Calculated properties

HSE06-D3(BJ)//r2SCAN+rVV10 with a CCSD(T) cluster correction gives the reaction BCl3 → BCl2* + Cl* (dissociative adsorption) on bare α-quartz SiO2(0001), closed by siloxane bridges (1.44 nm² cell) (remark: not checked against measurements; may be largely strain) a final-state energy referenced to the separated reactants of 2.71 eV.
rev-vdW-DF2//r2SCAN+rVV10 predicts that the reaction O-H* + Mo(NtBu)2(NMe2)2 → O-Mo(NtBu)2(NMe2)* + HNMe2 (Mo(NtBu)2(NMe2)2 = bis(tert-butylimido)bis(dimethylamido)molybdenum) on hydroxylated monoclinic ZrO2(-111) facet bearing 4.5 bridging OH groups per square nanometer (1.33 nm² surface unit cell) (remark: not checked against measurements) has a ΔE_rxn (separated reactants → adsorbed products) of -1.15 eV, a reaction energy including product desorption, relative to the separated reactants of -1.06 eV and an energy of desorption of the volatile product of 0.08 eV.
rev-vdW-DF2 predicts that the loss of one H atom from adsorbed CH2CC to the Al/Co-terminated CoAl(110) surface, leaving CHCC* and H* (remark: not checked against measurements) has a reaction energy with each species adsorbed separately of 0.03 eV.
r2SCAN+rVV10//rev-vdW-DF2 predicts that the reaction CHCHCHC* + O* → CCHCHC* + OH* on Ru(10-11) (remark: not checked against measurements) has a reaction energy with each species adsorbed separately of 0.08 eV.
rev-vdW-DF2 gives the reaction AlH(iPr-amd)* → AlH* + iPr-amd* on Al-terminated θ-CuAl2(001) (iPr-amd: N,N'-diisopropylacetamidinate) (remark: this method puts whole depositions too far uphill) a reaction energy with each species adsorbed separately of -0.01 eV.
rev-vdW-DF2 gives the reaction cyclo[CCHCHCHCHCH]* → cyclo[CCCHCHCHCH]* + H* on Mo/Si-terminated tetragonal MoSi2(110) (remark: not checked against measurements) a reaction energy with each species adsorbed separately of -0.20 eV.
r2SCAN+rVV10//rev-vdW-DF2 predicts that Co(CH3)Cl* → CoCl* + CH3* on Co(0001) (remark: this method puts whole depositions too far uphill) has a reaction energy with each species adsorbed separately of -0.16 eV.
rev-vdW-DF2 predicts that the surface reaction cyclo[C(CHC)CCHCHCH](ads) → cyclo[C(CHC)CCCHCH](ads) + H(ads) on Rh(211) (remark: not checked against measurements) has a reaction energy with each species adsorbed separately of 0.11 eV.
PBE0-D3(BJ) on r2SCAN+rVV10 geometries predicts that the reaction Si-CH3 + HBr → Si-Br + CH4 of one molecule with one Si-CH3 bond in organosilicate glass (SiCOH) with two methyl groups to three Si (modelled as Si27C18O45H54) (at one 1.85 Å bond picked for a low transition state, with the attacked Si bonded to 3 O and 1 C, and the leaving C to 3 H and 1 Si at angles of 110°, 111° and 112° to the bond) (remark: the same calculation in r2SCAN+rVV10 missed its lab check on reaction energies; the glass is a bond-switching model) has an energy of reaction (referenced to the free gas and pristine glass, with the byproduct desorbed to the gas phase, negative when favorable) of -1.07 eV.
RPBE//rev-vdW-DF2 gives the reaction Al(CH3CH(CH2)CH3)(N(CH3)2)* → Al(CH3CH(CH2)CH3)* + N(CH3)2* on Al/Sc-terminated Al3Sc(111) (remark: this method puts whole depositions too far uphill) a reaction energy with each species adsorbed separately of 0.32 eV.
r2SCAN+rVV10 predicts that the reaction GeH3* → GeH* + H2(g) (elimination from an adsorbed fragment; the group's H leaves with one of its own H atoms) at the two atoms of one dimer (Si-GeH3 and Si-H) on otherwise H-covered Si(001)-2×1 (2.36 nm² cell) (remark: not checked against measurements; the surface rearranged as it relaxed) has a reaction energy ΔEr to the isolated products of 1.48 eV, an E_rxn, adsorbed final state, no desorption of 1.41 eV and an energy required to desorb the gaseous product of 0.07 eV.
RPBE//r2SCAN+rVV10 gives the reaction P (second layer) + Si (top layer) → P (top layer) + Si (second layer) (direct exchange between the top two layers; the two bonded atoms swap places directly, with no adatom or vacancy to help) on bare silicon (001) wafer surface, 2×1 reconstructed (surface cell area 2.36 nm²) (remark: not checked against measurements; a bare dimer is flat rather than buckled in some state) a ΔE_rxn, product at the best site found of -0.64 eV.
r2SCAN+rVV10 predicts that the etch step *TaCl + *Cl → TaCl2(g) (the Ta is an adatom, and takes Cl from the terrace) on Ta(110) with 3.3 Cl per nm² on its terrace (1.23 nm² cell) (remark: not checked against measurements; the open-shell product is less sure) has an E_rxn to the isolated products of 5.54 eV and an E_des(product) of 5.66 eV.
RPBE//r2SCAN+rVV10 predicts that the reaction Ga (adatom) + Al (top layer) → Ga (top layer) + Al (adatom) (an adatom's exchange into the top layer) on AlN(11-20) surface without adsorbates (surface cell area 1.07 nm²) (remark: not checked against measurements) has a reaction energy ΔE of 1.84 eV.
optB88-vdW//rev-vdW-DF2 gives the reaction Ir(hfac)(CO)2* → Ir(hfac)(CO)* + CO* on Ir(211) (hfac: hexafluoroacetylacetonate) (remark: this method puts whole depositions too far uphill) a reaction energy with each species adsorbed separately of -0.74 eV.
rev-vdW-DF2 predicts that splitting of Al(CH2CHCH2)(CH3)2* into Al(CH2CHCH2)(CH3)* + CH3* on the mixed aluminum/iridium-terminated IrAl(110) surface (remark: this method puts whole depositions too far uphill) has a reaction energy with each species adsorbed separately of -0.17 eV.
r2SCAN+rVV10//rev-vdW-DF2 gives CH3C(CH2)NC(CH3)NC(CH3)CH3* dissociation to CH3C(CH2)NC(CH3)NC(CH2)CH3* + H* on Ni-terminated δ-Ni2Si(100) (cell axes ordered b < a < c) (remark: not checked against measurements) a reaction energy with each species adsorbed separately of -0.30 eV.
rev-vdW-DF2 on r2SCAN+rVV10 geometries gives the reaction Si-O + H2O → Si-OH + H-O of one molecule with one Si-O bond in amorphous SiOCN (hydrogen content 11 at.%, cell composition Si40O40N18C10H14) (for one reaction site picked to give a low-energy product, where O joining 2 Si at 172° is displaced from Si bonded to 3 O and 1 C, breaking a 1.67 Å bond) (remark: the same calculation in r2SCAN+rVV10 missed its lab check on reaction energies; the glass is a bond-switching model) an energy of reaction from the separated gas molecule and glass, negative when energetically favored of -0.85 eV.
rev-vdW-DF2//r2SCAN+rVV10 predicts that the reaction Ru(tmm)(CO)3 → Ru(tmm)(CO)2* + CO (Ru(tmm)(CO)3 = tricarbonyl(trimethylenemethane)ruthenium) at a full inhibitor layer of acetylacetone (enol) (bound by Hacac + OH* → C5H7O2* + H2O; 3.1 per nm²), less one molecule per cell, on amorphous Ta2O5 with 4.7×10¹⁴ OH/cm² (1.27 nm² surface unit cell) (remark: not checked against measurements; one patch of a glass that a learned potential made; the slab has a lower form) has a ΔE_rxn (separated reactants → adsorbed products) of 0.58 eV and a reaction energy including product desorption, relative to the separated reactants of 0.73 eV.
HSE06-D3(BJ)//r2SCAN+rVV10 gives the reaction O-H* + HfCp(NMe2)3 → O-Hf(C5H5)(NMe2)2* + HNMe2 (HfCp(NMe2)3 = (cyclopentadienyl)tris(dimethylamido)hafnium) at a full inhibitor layer of aniline (bound by aniline + OH* → C6H6N* + H2O; 4.2 per nm²) on amorphous HfO2 with 6.7 OH per nm² (1.19 nm² cell) (remark: not checked against measurements; a spectator ligand has slipped on or left its metal; a surface atom is drawn up, over an unknown barrier; one patch of a glass that a learned potential made) a ΔE_rxn (separated reactants → adsorbed products) of 1.01 eV.
optB88-vdW//rev-vdW-DF2 gives the decomposition of surface-bound Ta(CH2)(CH3)2Cl2 to surface-bound Ta(CH3)2Cl2 and CH2 on aluminum-terminated Al3Ta(110) (remark: this method puts whole depositions too far uphill) a reaction energy with each species adsorbed separately of -0.56 eV.
RPBE//rev-vdW-DF2 predicts that splitting of CH3NCH* into CH3N* + CH* on the mixed aluminum/nickel-terminated NiAl(110) surface (remark: not checked against measurements) has a reaction energy with each species adsorbed separately of -0.15 eV.
r2SCAN+rVV10//rev-vdW-DF2 predicts that SiH3N(CH3)2* → N(CH3)2* + SiH3* on W(110) (remark: not checked against measurements) has a reaction energy with each species adsorbed separately of -0.21 eV.
r2SCAN+rVV10//rev-vdW-DF2 gives CH3NH2* → CH3* + NH2* on Mo(110) (remark: not checked against measurements) a reaction energy with each species adsorbed separately of -1.36 eV.